Simulation summary

HSE12 gives the orthorhombic LaRhSn<sub>2</sub> (0 0 1) surface (space group Cmcm) (slab thickness = 6.9 Å) a calculated bandgap energy of 0.00 eV. PBEsol+DMFT gives the (100) surface of MnCoZn2 (space group I4/mmm) (5.5 Å film) a calculated bandgap energy of 0.00 eV.